Calculated properties

Compound & Symmetry & System & Functional & Remark & Result \\
\hline
ZnO (wurtzite), Si content 4.17% of cation sites, compensating cation vacancies 4.17% of cation sites & - & stress-free, one quasi-random Zn44Si2O48 cell, uniform polarization reversal through the layered hexagonal structure & GGA-PBEsol & not checked against measurements & energy barrier for polarization reversal 105.5 meV per formula unit; energy of the switched state referenced to the as-built state, dopants staying on the same sites 0.0 meV per formula unit; spontaneous polarisation along c, taken as half the switched charge 85.8 μC/cm² \\
4H-SiC & P6$_3$mc, no. 186 & titanium–vacancy defect pair (Ti$_{\mathrm{Si}}$–V$_{\mathrm{Si}}$), on the hexagonal site of Si and the quasi-cubic site of Si, net spin 3 μB at charge -1 and 2 μB at charge -2 & HISS & the same atoms are lower as another defect; the spin is unsure & mass-weighted displacement ΔQ between charge states -1 and -2 1.13 amu^½ Å; ΔR$_{max}$ between charge states -1 and -2 0.11 Å \\
atomic N adsorbed on bare anatase TiO2(001) & - & coverage 0.78 per nm² & RPBE-D3//r2SCAN+rVV10 & not checked against measurements; the real surface's reconstruction is left out; the surface is metastable, as it has a lower form; a bond of the surface opens & adsorption energy E$_{ads}$ (negative = exothermic) -2.95 eV; adsorption energy E$_{ads}$, with ½ E(N$_2$) as the adsorbate reference 2.11 eV \\
β-Si$_3$N$_4$ & - & rhodium interstitial defect, charge 0, spin 1/2, about C1 symmetry, nucleus: N with 3 Si at 1.75 Å, 2.58 Å from the atom with the most spin & HSE & - & p-orbital spin population in the atom's PAW sphere 0.015 electrons \\
bare GaN(10-10) & - & ordered monolayer of the phosphonic acid C11H23O3P (R-PO(OH)2 → RPO3H* + H*, R = undec-10-enyl, H* on a surface anion) & BEEF-vdW on rev-vdW-DF2 geometries & not checked against measurements; a small difference, which magnifies errors; at one density or more, protons moved, so the layer isn't quite the equation's product & reaction energy ΔE$_r$ per molecule inserted into the monolayer (from 2.43 to 3.04 molecules/nm², negative if downhill) -5.6 eV; reaction energy ΔE$_r$ per molecule inserted into the monolayer (from 3.04 to 4.06 molecules/nm², negative if downhill) -2.3 eV \\
gas-phase dissociation Co(acac)(C4H6) → Co(C4H6) + acac & - & acac: acetylacetonato, ligand: butadiene & r2SCAN-D4//ωB97X-D3(BJ) & not checked against measurements; a ground state's spin is unsure & bond dissociation energy at 0 K 4.50 eV \\
a shorted capacitor of polar (Pca21) Hf0.5Zr0.5O2 (111) between Pt(111) electrodes & - & 6 cation planes thick, ordered alloy, fcc Pt strained to fit the film, abrupt single-domain model, polarization counted from cubic fluorite, with 1 O removed for each outermost cation at its top interface, polarized away from the top interface & RPBE on r2SCAN+rVV10 geometries & not checked against measurements & out-of-plane electric field E$_z$ inside the film (negative if antiparallel to P) 4.6 MV/cm \\
clean Mo(110) & - & band of the bend of CH bonded to two C and two Mo (mixed with the C-C stretch of CH bonded to two C and two Mo; the highest in wavenumber of 5 such; one mode per cell) at the reacting site after the step C5H5* → C5H4* + H* (earlier: Cp is adsorbed alone), 1.1 nm² cell & GGA-PBEsol & such values missed their lab check in r2SCAN+rVV10; the product may have lower forms & harmonic wavenumber 1090 cm^-1 \\
monoclinic Al$_7$BN$_8$ & Cm, no. 8 & sodium substitutional on aluminum, an ordered alloy, on the 4b site with 4 N neighbours at a mean 1.90 Å & DD-RSH-CAM & a lower state may be missing & PL band width W(300 K) for electron capture by the -1 state 0.66 eV \\
Rh(EtCp)(cod) adsorbed on Rh(111) precovered with 10.2 H per nm² & - & 1.57 nm² cell, cod: 1,5-cyclooctadiene & RPBE//rev-vdW-DF2 & the same calculation in rev-vdW-DF2 missed its lab check on clean surfaces & E$_{ads}$ (negative if bound) 0.51 eV; shift in adsorption energy vs. the clean surface (positive if weaker) 0.14 eV \\
Mn-substituted InGaZnO$_4$ (R3m, 11.1% of the Ga sublattice, 1.4×10²¹ cm⁻³) & - & crystal with Ga and Zn in separate layers, periodic array of neutral dopants, at the undoped r2SCAN lattice, no spin-orbit coupling & TASK on r2SCAN geometries & not checked against measurements; one dopant per cell can't show mixed charge states & number of mobile carriers per dopant in the bands of the host 0.00 \\
amorphous SiO$_2$ slab bearing 4.1 OH per square nanometer of surface & - & band of the Si-O stretch of O bonded to Hf and Si (mixed with the C-C stretch of CH3 bonded to C; the higher in wavenumber of 2 such; one mode per cell) at the reacting site before the step (O)2Hf(NEtMe)2* + H2O → (O)2Hf(NEtMe)(OH)* + HNEtMe (earlier: Hf(NEtMe)4 binds at O-H and loses NEtMe as HNEtMe, then the grafted group loses NEtMe as HNEtMe to another O-H), 1.5 nm² cell & rev-vdW-DF2 & not checked against measurements; one small patch, and a learned potential made the glass & out-of-plane IR intensity per cell 40 km/mol \\
gas-phase reaction MoO2Br2 + Si(NH2)4 → MoO2(NH2)Br + SiBr(NH2)3 & - & second reactant: a molecular model of an amino group; surface modeled: silicon nitride & PBE0-D3(BJ)//ωB97X-D3(BJ) (ωB97X-V for some structures) & not checked against measurements; the saddle lies below the separated products; another of the model's groups binds in the highest saddle, which may lie too low; a lower saddle may exist & H(TS) − H(separated reactants) at 298 K on the singlet (S = 0) surface -11.6 kJ/mol \\
Ni ad-cluster of 3 atoms on Pt(111) & - & lowest form found, unreacted with the surface & RPBE & the same calculation in r2SCAN+rVV10 missed its lab check & per-atom dissociation energy of the supported cluster into isolated adatoms 0.16 eV; detachment energy of one atom to an isolated adatom 0.41 eV; E/atom above the bulk metal 0.58 eV; E$_b$/n relative to isolated gas-phase atoms (positive = bound) 3.56 eV \\
ZrHfO$_4$ & Pc, no. 7 & yttrium–vacancy defect pair (Y$_{\mathrm{Zr}}$–V$_{\mathrm{O}}$), on the O site with 1 Hf + 2 Zr neighbours at a mean 2.11 Å, net spin 1 μB at charge +2 and 0 μB at charge +1 & HISS & the host itself traps this carrier about as well; this method missed its lab check & (+1/+2) double donor level above the valence band 0.87 eV; (+1/+2) double donor level below the conduction band 5.62 eV \\
reaction NiCp(NO)* → Ni(NO)* + (Cp)* on Si-terminated NiSi2(111) precovered with 15.6 Ni per nm² & - & 1.15 nm² cell & harmonic transition-state theory on rev-vdW-DF2 & this method missed its lab check on clean surfaces' barriers; the surface itself rearranges; may be too fast, as any rise to the separated fragments isn't counted & base-10 logarithm of the forward reaction rate constant in s⁻¹ at 200 °C 6.2; base-10 logarithm of the forward reaction rate constant in s⁻¹ at 300 °C 7.3; base-10 logarithm of the forward reaction rate constant in s⁻¹ at 400 °C 8.1; log10 of the reactive sticking coefficient at 300 °C 0.0 \\
aqueous cleavage of the Si-O bond of Si(OH)3-OAs(OH)2 (a cluster model of arsenic-doped oxide) by F⁻ with NH4⁺ & - & 3 further explicit waters, etchant at 1 mol/L, its parts already together, associative path & LC-ωPBE-D3(BJ)/SMD//B3LYP-D4 & this method missed its lab check; the change with temperature is unreliable & decadic logarithm of the Eyring–Polanyi rate per bond in s⁻¹ at 80 °C with the pre-formed etchant complex at 1 mol dm⁻³ 3.5 \\
non-crystalline In-Zn oxide of metal composition In:Zn = 2:1 & - & In atom (neighbours O at 2.08, 2.12, 2.12, 2.14, 2.21 and 2.54 Å; nearest metal Zn at 3.20 Å; 4.69 Å from the defect) at an O vacancy holding one H (charge 0; as H on metal; the missing O was bonded to 2 In and 1 Zn; nearest metals In at 2.1 Å, In at 2.2 Å, Zn at 2.8 Å, In at 3.5 Å and Zn at 3.7 Å) & r²SCAN & not checked against measurements; a learned potential made the glass; it may ionize in a larger cell; this method's Ga and In couplings were 30 to 70% too small in two measured radicals; the isotropic part lacks core polarization; this form is never the stable one in HSE06 & Fermi contact term for ¹¹⁵In 75.0 MHz; ¹¹⁵In hyperfine interaction along the principal axis of weakest coupling 73.3 MHz; middle eigenvalue of the In-115 hyperfine matrix (ordered by magnitude) 73.7 MHz; largest-magnitude principal value of the ¹¹⁵In hyperfine tensor 78.0 MHz \\
reaction of adsorbed Al(CH$_3$)$_3$F with adsorbed WF$_5$ to form adsorbed Al(CH$_3$)$_2$F and W(CH$_3$)F$_5$ on W(110) & - & - & r2SCAN+rVV10//rev-vdW-DF2 & the same calculation in rev-vdW-DF2 missed its lab check; a pose with a barely broken bond is lower; a lower path, on which other bonds change too, may exist; the path's real top is probably higher; a lower minimum lies just before the saddle; only an estimate, as no saddle converged; further bonds break past the saddle & reaction barrier referenced to the separately adsorbed reactants 0.74 eV \\
adsorbate-free Si$_{0.5}$Ge$_{0.5}$(100)-p(2×2) (buckled dimers) & - & etch step CH2F2(g) → CH2F (on 1 Ge) + F (on 1 Si) (CH2F2 breaking its C-F bond), 1.22 nm² cell & r2SCAN+rVV10 & its k-points omit Γ, so the gap may be too wide; one random arrangement of the alloy & calculated E$_g$ of the thin slab before reaction, surface states included 0.57 eV; calculated transition-state bandgap of the thin slab with surface states 0.62 eV; calculated band gap of the thin slab with adsorbed products, including surface states 0.55 eV \\
an intermediate of the gas-phase ligand exchange TiHCl3 + BH3 → TiH2Cl2 + BH2Cl & - & singlet, with both the old and the new bonds & r2SCAN-D4//ωB97X-D3(BJ) & not checked against measurements & H(298 K) − ΣH(free reactants, 298 K) -92.9 kJ/mol \\
reactant-side complex (gas-phase protolysis, Mo(CH$_3$O)$_2$Cl$_2$ + CH$_3$OH → Mo(CH$_3$O)$_3$Cl + HCl) & - & triplet & ωB97X-D3(BJ) & - & S − ΣS(free reactants) at 298 K, 1 bar -170.2 J/(mol K); net Hirshfeld charge on the first reactant moiety -0.21 e; net unpaired spin population on the atoms from the first reactant 1.96 \\
InP & - & tin–vacancy defect pair (Sn$_{\mathrm{In}}$–V$_{\mathrm{In}}$), in its lowest form at each charge & r²SCAN & - & relaxation volume of the defect with charge -1, electron chemical potential at the VBM -17.7 Å3; charge-state -1 relaxation volume, Fermi level pinned to the conduction band edge -31.4 Å3; (dE_f/dε_∥)_min over orientations, (001) biaxial strain, tension positive, q = -1, E$_F$ = E$_{VBM}$ 48 meV/%; upper bound over defect orientations of the formation energy change per unit tensile biaxial strain in the (001) plane, charge -1, Fermi level at VBM 79 meV/%; lowest slope of formation energy vs. tensile strain among defect orientations, uniaxial stress along [110], charge -1, Fermi level at the valence band maximum 19 meV/%; max ∂E$_{form}$/∂ε for [110] uniaxial stress, tension positive, maximum taken over orientations, charge state q = -1, ε$_F$ = VBM 55 meV/% \\
a single Bi adatom on Si(111), with one Cl on each top Si atom & - & - & GGA-PBEsol & the same calculation in r2SCAN+rVV10 missed its lab check on metal adatoms; the adatom is metastable, as it's lower once it enters or rearranges the surface & E$_{ad}$, free-atom reference (negative for exothermic adsorption) -0.077 eV \\